Simulation summary

V3Co13 (Amm2), neutral Co-on-V antisite (next to 10 Co and 2 V), 32-atom cell by BEEF-vdW (remark: doubtful) → density of states within about 0.4 eV of the Fermi level 1.175 states/eV per atom, spin polarisation near the Fermi level -43.84 %, net spin moment of the cell 28.19 μB, largest spin moment on one atom 1.707 μB
SrPd2P4 (I4/mmm) by r2SCAN+SOC → density of states within about 0.4 eV of the Fermi level 0.211 states/eV per atom
Mg5RhIn2 (Amm2) by AM05 → density of states within about 0.4 eV of the Fermi level 0.315 states/eV per atom, energy of mixing from Rh3In and Mg3In in the P63/mmc structure -76.78 meV/atom
NbWMoS6 (P3m1), neutral Nb on the Mo site, 36-atom cell by GFN1-xTB (tight binding) (remark: doubtful: it relaxed to a cell whose proportions differ from the given one's by over 8%) → density of states within about 0.4 eV of the Fermi level 0.538 states/eV per atom